Simulation summary

We ran r2SCAN meta-GGA on Ni6ZrSi4 (P-6m2) (remark: doubtful: the average over energy may be far from the value at the Fermi level itself, and can even change the other way) and found that its D(E) averaged from about 0.4 eV below to about 0.4 eV above EF is 0.479 states/eV per atom.
When a hafnium substitutional on tantalum in IrTa3 (Pm-3n) (1 in 24) is calculated with r2SCAN meta-GGA, the D(E) averaged from about 0.4 eV below to about 0.4 eV above EF is 0.469 states/eV per atom.
We ran rMS-RPBEl on AgCr2S4 (I4_1/amd) and found that its D(E) averaged from about 0.4 eV below to about 0.4 eV above EF is 0.369 states/eV per atom, its spin polarization P close to the Fermi level is 63.73 % and its maximum atom-resolved spin moment is 2.866 Bohr magnetons.
When a gold substitutional on copper in Cu2CaO3 (Pmmn) (1 in 16) is calculated with DFT (PBEsol) (remark: doubtful: the cells may differ in a second way, such as a distortion that only some of them made, so their differences needn't come from the stated change), the D(E) averaged from about 0.4 eV below to about 0.4 eV above EF is 0.261 states/eV per atom.
We ran r2SCAN meta-GGA on TaNb2VC4 (P4/mmm) (remark: doubtful: the cells may differ in a second way, such as a distortion that only some of them made, so their differences needn't come from the stated change) and found that its D(E) averaged from about 0.4 eV below to about 0.4 eV above EF is 0.450 states/eV per atom.
We ran WC on Ba3Sr3La2In8 (I4/mmm) and found that its D(E) averaged from about 0.4 eV below to about 0.4 eV above EF is 0.683 states/eV per atom.
We ran HSE12s on a neutral S-on-Se antisite (site 5 of 5) in Hf2TaSSe5 (P3m1) (36-atom cell) and found that its D(E) averaged from about 0.4 eV below to about 0.4 eV above EF is 0.222 states/eV per atom.
When Al7AgLa2 (P-4m2) is calculated with MGGAC, the D(E) averaged from about 0.4 eV below to about 0.4 eV above EF is 0.303 states/eV per atom.
When AlPt9Ta2 (P4/mmm) is calculated with OFR2, the D(E) averaged from about 0.4 eV below to about 0.4 eV above EF is 0.638 states/eV per atom.
When a scandium substitutional on cobalt in delafossite CoPdO2 (1 in 7) is calculated with WC, the D(E) averaged from about 0.4 eV below to about 0.4 eV above EF is 0.361 states/eV per atom.
We ran HSE06 hybrid DFT on a neutral missing copper atom (11-fold site) in Zn2Cu7 (P-62m) (27-atom cell) and found that its D(E) averaged from about 0.4 eV below to about 0.4 eV above EF is 0.230 states/eV per atom.
We ran DFT (PBEsol) on a neutral missing gold atom (14-fold site) in BiZn2Au10 (P-1) (26-atom cell) and found that its D(E) averaged from about 0.4 eV below to about 0.4 eV above EF is 0.341 states/eV per atom.
We ran DFT-LDA on a neutral missing ruthenium atom (site 2 of 3) in PdRu3Sc4 (P4/mmm) (32-atom cell) and found that its D(E) averaged from about 0.4 eV below to about 0.4 eV above EF is 0.513 states/eV per atom.
We ran DFT-LDA on Al5Co6Ti (Cmmm) and found that its D(E) averaged from about 0.4 eV below to about 0.4 eV above EF is 0.617 states/eV per atom.
When AlB2-type scandium diboride (P6/mmm) is calculated with HSE06 hybrid DFT, the D(E) averaged from about 0.4 eV below to about 0.4 eV above EF is 0.226 states/eV per atom.
We ran r2SCAN meta-GGA on a carbon substitutional on nitrogen in γ′-tetracobalt nitride (1 in 8) and found that its D(E) averaged from about 0.4 eV below to about 0.4 eV above EF is 0.888 states/eV per atom, its spin polarization P close to the Fermi level is -75.79 %, its net μ_spin per cell is 54.39 Bohr magnetons and its maximum atom-resolved spin moment is 2.115 Bohr magnetons.
We ran HSE06 hybrid DFT on a neutral missing scandium atom in FeSc2S4 (I4_1/amd) (28-atom cell) (remark: doubtful: the run may have ended in a false, metastable or unconverged electronic or spin state) and found that its D(E) averaged from about 0.4 eV below to about 0.4 eV above EF is 0.090 states/eV per atom, its spin polarization P close to the Fermi level is -96.66 % and its maximum atom-resolved spin moment is 3.851 Bohr magnetons.
We ran optB86b-vdW on a zinc substitutional on gallium in GaRh2Sc4 (R-3m) (1 in 4) and found that its D(E) averaged from about 0.4 eV below to about 0.4 eV above EF is 0.697 states/eV per atom.
We ran rVV10 on SnV2ZrSe8 (P2/m) and found that its D(E) averaged from about 0.4 eV below to about 0.4 eV above EF is 0.626 states/eV per atom, its spin polarization P close to the Fermi level is 59.10 % and its maximum atom-resolved spin moment is 1.295 Bohr magnetons.
We ran DFT-LDA on ordered TiW0.5Mo0.5Te4 (Pmm2) and found that its D(E) averaged from about 0.4 eV below to about 0.4 eV above EF is 0.765 states/eV per atom.
When a silicon substitutional on carbon (next to 6 Sc) in ScYCSe (P-3m1) (1 in 8) is calculated with DFT (PBEsol), the D(E) averaged from about 0.4 eV below to about 0.4 eV above EF is 0.179 states/eV per atom.
We ran r2SCAN meta-GGA on a neutral Fe vacancy (site 3 of 6) in MnFe14Ga (Cmmm) (32-atom cell) and found that its D(E) averaged from about 0.4 eV below to about 0.4 eV above EF is 0.731 states/eV per atom, its spin polarization P close to the Fermi level is -56.67 %, its net μ_spin per cell is 77.89 Bohr magnetons and its maximum atom-resolved spin moment is 3.495 Bohr magnetons.
When InCa6O8 (Fm-3m) is calculated with MS-B86bl, the D(E) averaged from about 0.4 eV below to about 0.4 eV above EF is 0.530 states/eV per atom.
We ran DFT-LDA on a neutral Mg-on-Pd antisite (site 1 of 4) in Mg2Pd9Au (P4/mmm) (24-atom cell) and found that its D(E) averaged from about 0.4 eV below to about 0.4 eV above EF is 0.790 states/eV per atom.